Formula & Space group & System & Functional & Remark & Result \\
\hline
B$_4$MoNbTa$_2$ & Amm2, #38 & $\mathrm{V_{B}}^{0}$ (site 2 of 3), relative to the pure elements, supercell of 24 atoms & DFT (r2SCAN) & - & formation energy 1.93 eV \\
Ag$_2$AsBa$_2$Sb & P$\bar{6}$m2, #187 & (11$\bar{2}$0) surface, film thickness 7.0 Å & HISS & - & E$_{vac}$ − E$_{CBM}$ 3.31 eV \\
Ni$_4$P$_2$Yb & P4$_2$/mnm, #136 & $\mathrm{V_{Ni}}^{0}$, cell size N$_{atoms}$ = 28 & DFT (PBEsol) & - & density of states N(E) averaged over approximately E$_F$ ± 0.4 eV 1.806 states/eV per atom \\
Al$_3$Mg$_3$RhSi$_2$ & P$\bar{6}$2m, #189 & - & hybrid DFT (HSE06) & doubtful & density of states N(E) averaged over approximately E$_F$ ± 0.2 eV 0.331 states/eV per atom \\
CoCu$_2$Ni & P3m1, #156 & - & DFT (r2SCAN) & - & formation enthalpy 0.05 eV/atom \\
AgCu5P & P4/mmm & - & hybrid DFT (HSE06) & - & density of states N(E) averaged over approximately E$_F$ ± 0.4 eV 0.245 states/eV per atom \\
T′-La-438 & - & - & HISS & - & maximum local spin moment 0.790 Bohr magnetons \\
Ta$_2$TiW$_8$ & C2/m, #12 & (100) surface, film thickness 15.6 Å & DFT (r2SCAN) & - & surface energy per unit area 3.62 J/m2 \\
Hf5Mo5Ge6 & P321 & neutral Mo vacancy (13-fold site), 32-atom cell & DFT (r2SCAN) & - & density of states N(E) averaged over approximately E$_F$ ± 0.4 eV 0.580 states/eV per atom \\
CaIn$_2$Pd$_4$ & - & (100) thin film, approximately 8 Å thick, indexed in the ordered unit cell, with Tl on the outermost In sites & DFT (PBEsol) & - & workfunction 4.24 eV \\
orthorhombic copper metagermanate & - & $\mathrm{Au_{Ge}}$, 1 in every 6 substituted & DFT (r2SCAN) & not the ground state & maximum local spin moment 0.687 Bohr magnetons \\
Pt$_3$Se$_{10}$Zr$_2$ & P$\bar{3}$m1, #164 & $\mathrm{Cl_{Se}}$ (site 4 of 5), 1 in every 30 substituted & r2SCAN+rVV10 & - & substitution energy -0.70 eV \\
Mn$_4$SnTi & F$\bar{4}$3m, #216 & - & v2-sregTM & - & density of states N(E) averaged over approximately E$_F$ ± 0.4 eV 1.075 states/eV per atom; spin polarization near the Fermi level 41.68 %; maximum local spin moment 0.950 Bohr magnetons \\
Hf$_2$Pd & Fd$\bar{3}$m, #227 & $\mathrm{Pd_{i}}^{0}$, Hf-rich environment, 24 atoms per supercell & DFT (PBEsol) & - & formation energy 1.50 eV \\
TaWMoP3 & Pmm2 & neutral Ta vacancy (site 2 of 2), 48-atom cell, from the pure elements & SevenNet-l3i5 (machine-learned potential) & - & formation energy 2.22 eV \\
RhSn$_4$ & I4$_1$/acd, #142 & (110) surface, film thickness 8.9 Å & DFT (PBEsol) & - & density of states N(E) averaged over approximately E$_F$ ± 0.2 eV 0.405 states/eV per atom \\
AgAl$_2$Cu$_2$Pt$_3$ & Pmmm, #47 & - & r2SCAN+D3(BJ)+SOC & - & density of states N(E) averaged over approximately E$_F$ ± 0.4 eV 0.246 states/eV per atom \\
CsK$_2$O$_2$Rh & I4/mmm, #139 & $\mathrm{V_{K}}^{0}$, cell size N$_{atoms}$ = 30 & DFT (r2SCAN) & - & average outward breathing displacement of the defect's nearest neighbours 0.175 Å; largest atomic shift in the host crystal 0.554 Å \\
TaW$_6$ & R$\bar{3}$, #148 & (10$\bar{1}$0) surface, film thickness 6.8 Å & DFT (PBEsol) & - & workfunction 4.60 eV \\
Cr$_2$MnO$_8$Ta & Cmmm, #65 & (100) surface, film thickness 9.5 Å & DFT (r2SCAN) & not the ground state & workfunction 5.89 eV \\
GaMgPd & I4mm, #107 & (100) surface, film thickness 4.9 Å & rMS-RPBEl & - & workfunction 3.91 eV \\
Ga$_2$Tb & P6/mmm, #191 & (11$\bar{2}$0) surface, film thickness 4.2 Å & optPBE-vdW & - & net magnetization 1.96 μB per atom \\
CSi$_2$Ti$_6$ & P$\bar{6}$2m, #189 & - & WC & doubtful: it includes the strain energy of another functional's geometry & formation enthalpy -0.70 eV/atom \\
D019 InNi$_3$ & - & $\mathrm{W_{Ni}}$, 1 in every 18 substituted & DFT (PBEsol) & - & substitution energy 0.81 eV \\
Au$_4$Ba$_2$In$_3$Sb & P$\bar{4}$m2, #115 & $\mathrm{V_{Ba}}^{0}$, relative to the pure elements, supercell of 30 atoms & r2SCAN+SOC & doubtful: it includes the strain energy of another functional's geometry & formation energy 3.36 eV \\
Bi$_3$Mg$_4$ & I$\bar{4}$3d, #220 & $\mathrm{Bi_{Mg}}^{0}$, Bi-rich environment, 28 atoms per supercell & DFT (PBEsol) & - & formation energy 0.21 eV \\
TaNb2Al9 & C2/m & (110) surface, 10.5 Å film & DFT (r2SCAN) & - & density of states N(E) averaged over approximately E$_F$ ± 0.2 eV 0.332 states/eV per atom \\
Ga$_2$Na$_2$SSe$_3$ & C2, #5 & $\mathrm{V_{Ga}}^{0}$, cell size N$_{atoms}$ = 48 & DD-RSH-CAM & - & theoretical widest DOS gap near the Fermi level E$_F$ 1.878 eV; M$_{tot}$ per cell 1 Bohr magnetons; maximum local spin moment 0.354 Bohr magnetons \\
Cu$_3$SiTi$_2$ & P6$_3$/mmc, #194 & (10$\bar{1}$0) surface, film thickness 12.6 Å & hybrid DFT (HSE06) & - & net magnetization 0.51 μB per atom \\
TiRuIrAl & F-43m & (110) surface, 10.7 Å film & DFT (PBEsol) & - & theoretical band gap 0.00 eV \\
CsRhSe$_2$ & P$\bar{3}$m1, #164 & $\mathrm{Rh_{i}}^{0}$, cell size N$_{atoms}$ = 36 & DFT (r2SCAN) & - & largest atomic shift in the host crystal 0.742 Å \\
Pt$_2$SSe$_7$Ti$_2$ & P3m1, #156 & $\mathrm{Cl_{Se}}$ (site 6 of 7), 1 in every 21 substituted & MS-B86bl & - & density of states N(E) averaged over approximately E$_F$ ± 0.4 eV 0.342 states/eV per atom \\